Within r²SCAN-D4//ωB97X-D3(BJ), the ZrCl₂⁻ + Br dissociation channel of electron attachment to an isolated ZrCl₂Br molecule (remark: not checked against measurements) is found to have a thermochemical threshold energy at 0 K of 3.32 eV. the gas-phase dissociative electron attachment e⁻ + IrOBr4 → IrOBr3⁻ + Br was studied in r²SCAN-D4//ωB97X-D3(BJ) (remark: not checked against measurements), where its thermochemical threshold energy at 0 K equals -2.09 eV. the gas-phase dissociative ionization e⁻ + SiH2(SMe2) → SiH(SMe2) + H⁺ + 2 e⁻ was studied in ωB97M-V//ωB97X-D3(BJ) (remark: not checked against measurements), where its thermochemical threshold energy at 0 K equals 16.75 eV. Within ωB97M-V//ωB97X-D3(BJ), the gas-phase dissociative ionization e⁻ + AlMe2(OAc) → AlMe2 + OAc⁺ (rearranged) + 2 e⁻ (remark: not checked against measurements) is found to have a thermochemical threshold energy at 0 K of 13.76 eV. Within ωB97M-V//ωB97X-D3(BJ), the gas-phase ion-pair process e⁻ + ScH₂(OH) → ScH₂⁺ + OH⁻ + e⁻ (remark: not checked against measurements; a ground state's spin is unsure) is found to have a thermochemical threshold energy at 0 K of 10.55 eV. the electron-induced heterolytic dissociation Pt(CO)₂(NH₃) → Pt(CO)(NH₃)⁻ + CO⁺ in the gas phase was studied in B2GP-PLYP-D3(BJ)//ωB97X-D3(BJ) (remark: not checked against measurements), where its thermochemical threshold energy at 0 K equals 14.28 eV. the formation of the SnFBr⁺/Br⁻ ion pair in electron collisions with free SnFBr₂ molecules was studied in r²SCAN-D4//ωB97X-D3(BJ) (remark: not checked against measurements), where its thermochemical threshold energy at 0 K equals 8.16 eV. Within CCSD(T)//ωB97X-D3(BJ), the formation of the RuO₂⁺/F⁻ ion pair in electron collisions with free RuO₂F molecules (remark: not checked against measurements; some of this molecule's thresholds have a large triples correction) is found to have a thermochemical threshold energy at 0 K of 10.62 eV. Within ωB97M-V//ωB97X-D3(BJ), the gas-phase EI fragmentation pathway Co(SiH₃)(CO)₂ + e⁻ → [Co(CO)₂]⁺ + SiH₃ + 2e⁻ (remark: not checked against measurements; a ground state's spin is unsure) is found to have a thermochemical threshold energy at 0 K of 8.64 eV. Within B2GP-PLYP-D3(BJ)//ωB97X-D3(BJ), the MoSCl₃⁻ + Cl dissociation channel of electron attachment to an isolated MoSCl₄ molecule (remark: not checked against measurements) is found to have a thermochemical threshold energy at 0 K of -0.44 eV. Within ωB97M-V//ωB97X-D3(BJ), the gas-phase ion-pair formation e⁻ + Sb(NH2)3 → Sb(NH2)2⁺ + NH2⁻ + e⁻ (remark: not checked against measurements) is found to have a thermochemical threshold energy at 0 K of 8.67 eV. Within B2GP-PLYP-D3(BJ)//ωB97X-D3(BJ), the gas-phase dissociative electron attachment e⁻ + PhNHMe → C6H6N (SMILES [NH]c1ccccc1) + CH3⁻ (parent molecule: N-methylaniline) (remark: not checked against measurements; spin-contaminated) is found to have a thermochemical threshold energy at 0 K of 3.24 eV.